DFT results

We ran RPBE on the (001) facet of La₂NiPd [Amm2] and found that its barrier to splitting gaseous N2 in RPBE is 0.00 eV, its barrier to splitting adsorbed N2 in RPBE is 0.68 eV, its adsorption energy of whole N2 in RPBE is -0.87 eV and its energy of N2's fragments side by side in RPBE is -1.74 eV.

We ran RPBE on the (010) facet of Y₂Ru₂Rh₃B₄ [Fmmm] and found that its barrier to splitting gaseous N2 in RPBE is 0.65 eV, its barrier to splitting adsorbed N2 in RPBE is 1.50 eV, its transition-state energy for splitting N2 in RPBE is 0.65 eV, its adsorption energy of whole N2 in RPBE is -0.85 eV and its energy of N2's fragments side by side in RPBE is -0.24 eV.